Simulation summary

We ran optB86b-vdW on a 6-layer stack of BN in Ab Bc Ab Ca Bc Ca stacking (stacking notation starts at the bottom, capitals mark anions) (remark: not checked against measurements; this method probably binds layers somewhat too strongly) and found that its interlayer E_bind (per interface) is 25.66 meV/Å^2. We ran rev-vdW-DF2 on CdI₂-type PbBr₂ antiparallel bilayer on the sliding pathway from AbC AcB to AbC BaC (stacking notation starts at the bottom, capitals mark anions) (remark: not checked against measurements; sensitive to the choice of valence shells) and found that its Eb is 10.82 meV/Å^2, its activation energy for interlayer sliding is 20.31 meV per unit cell, its activation energy per unit area for layer sliding is 1.225 meV/Å^2 and its maximum interfacial shear stress between the sliding layers is 250 MPa. When a bilayer of WSSe (Se-W-S from the bottom) on WSSe (S-W-Se from the bottom) sliding from AbA BcB to AbA CaC stacking (at -2% biaxial strain, sites lettered from the bottom, anions in capitals) is calculated with DFT (LDA) (remark: not checked against measurements; the LDA lacks long-range dispersion), the Eb is 11.81 meV/Å^2. When the SnSSe/HfSe₂ heterobilayer (SnSSe on top, ordered S-Sn-Se from the bottom) under interlayer sliding from AbC AbC to AbC BcA stacking (stacking sequence read from the bottom up, capital letters denote anions, lattice-matched by strain) is calculated with optB86b-vdW (remark: not checked against measurements; sensitive to the choice of valence shells), the interlayer binding energy, AbC AbC stacking is 21.62 meV/Å^2, the interlayer sliding barrier out of the AbC AbC stacking is 30.32 meV per unit cell, the interlayer sliding barrier per area (AbC AbC start) is 2.503 meV/Å^2, the energy barrier for sliding out of AbC BcA stacking is 7.18 meV per unit cell and the τ_max for interlayer sliding out of AbC AbC stacking is 490 MPa. When a bilayer of GaSe-type Ga2SSe (S-Ga-Ga-Se from the bottom) on GaSe sliding from AbbA BccB to AbbA CaaC stacking (stacking sequence read from the bottom up, capital letters denote anions, lattice-matched by strain) is calculated with r2SCAN+rVV10 (remark: not checked against measurements), the interlayer binding energy (in AbbA BccB stacking) is 14.96 meV/Å², the sliding barrier (out of AbbA BccB stacking) is 15.00 meV per unit cell, the sliding barrier per area (out of AbbA BccB stacking) is 1.261 meV/Å² and the sliding barrier (out of AbbA CaaC stacking) is 13.43 meV per unit cell. When a 6-layer stack of WSe2 in AbA CaC AbA BcB AbA BcB stacking (sites lettered from the bottom, anions in capitals) is calculated with r2SCAN+rVV10 (remark: not checked against measurements), the interlayer E_bind (per interface) is 21.92 meV/Å^2. We ran rev-vdW-DF2 on a 4-layer stack of GaS in AbbA BccB CbbC BaaB stacking (sites lettered from the bottom, anions in capitals) (remark: not checked against measurements; this method probably binds layers somewhat too strongly) and found that its interlayer E_bind (per interface) is 15.85 meV/Å^2. We ran optB86b-vdW on a bilayer of HfSSe (Se-Hf-S from the bottom) on HfSSe (S-Hf-Se from the bottom) sliding from AbC AcB to AbC BaC stacking (stacking notation starts at the bottom, capitals mark anions) (remark: not checked against measurements; sensitive to the choice of valence shells) and found that its Eb is 21.30 meV/Å^2, its activation energy for interlayer sliding is 13.35 meV per unit cell, its activation energy per unit area for layer sliding is 1.145 meV/Å^2 and its maximum interfacial shear stress between the sliding layers is 272 MPa.